DFT results

1. Ga dangling bond (backed by two As and one O) with Ge in place of the Ga near the interface of Al2O3 on cation-terminated In0.5Ga0.5As(001), 0.3 Å into the In0.5Ga0.5As from interface 2, the lower cation-terminated (001) face of In0.5Ga0.5As against Al2O3: hybrid DFT (HSE06) (remark: one site in one model; the defect moves or rebonds away from this site; this method missed its lab check) +2/+1 trap level above the In0.5Ga0.5As valence band edge 0.11 eV, +1/0 trap level above the In0.5Ga0.5As valence band edge 0.12 eV